{"formula": "amorphous InGaZnO4 (a-InGaZnO4)", "case": "Zn atom (bonded to 4 O at 1.92 to 2.08 Å), melt-quench model no. 3, without defects", "xc": "r2SCAN with semicore states", "remark": "such values missed their lab check; a learned potential made the glass", "⁶⁷Zn quadrupole coupling constant (C_Q) [MHz]": 25.2}